DFT results

Task: estimate the SOGGA result for Y3Au3Ag3In2Ga (space group No. 44).
Answer: D(E) averaged from about 0.4 eV below to about 0.4 eV above E_F 0.358 states/eV per atom and ΔE_mix vs. F-43m YAuAgIn and F-43m YAuAgGa 0.207 meV/atom

Q: What does DFT-HSE06 give for the Ga_Cd defect in Pb5CdS6 (space group No. 164) (sublattice concentration 1/4) (remark: doubtful)?
A: The M_tot per cell is 0.500 μ_B and the maximum local spin moment is 0.155 μ_B.

Task: estimate the DFT-HSE06 result for a (110) film of BaY2Ag3 (about 8 Å thick (on the ordered crystal's own axes), with Ca for the outermost Ba).
Answer: calculated E_g 0.00 eV

Task: estimate the AM05 result for the (110) face of La2AlSi (space group No. 11) (film 10.0 angstroms in thickness).
Answer: workfunction 2.14 eV

Task: estimate the SOGGA result for YGe2NbO6 (space group No. 38).
Answer: m_e* 0.68 m₀

Q: What does DFT-r2SCAN give for the (001) surface of LaIrIn2 (space group Cmcm) (4.1 Å film)?
A: The mean nearest-neighbour distance is 2.735 Å, the z_max − z_min of the slab's atomic positions is 3.153 Å and the min. internuclear distance is 2.696 Å.

Q: What does DFT-r2SCAN give for the Sn_Sb defect (site 1 of 3) in In5GaP3Sb3 (space group No. 156) (sublattice concentration 1/9) (remark: doubtful: the moment doesn't fit the electron count, so bands are partly filled on this k-mesh)?
A: The M_tot per cell is 0.531 μ_B and the maximum local spin moment is 0.072 μ_B.

Q: What does r²SCAN+rVV10+SOC give for a neutral Mg vacancy (14-fold site) in Ba3SrMg4 (space group P4/mmm) (32-atom cell)?
A: The D(E) averaged from about 0.4 eV below to about 0.4 eV above E_F is 0.959 states/eV per atom.